{"formula": "hydroxylated (-111) surface of monoclinic ZrO2 with 4.5 bridging OH groups per nm²", "case": "C atom (bonded to H, 2 C and Ru; one of 4 alike) of intact adsorbed tricarbonyl(1,3-cyclohexadiene)ruthenium, 0.75 nm⁻² coverage", "xc": "r2SCAN+rVV10", "bond length C-H [Å]": 1.09, "shortest bond length C-C [Å]": 1.43, "longest bond length C-C [Å]": 1.51, "bond length C-Ru [Å]": 2.24, "height above the adsorbate-free surface's top heavy atom [Å]": 3.9}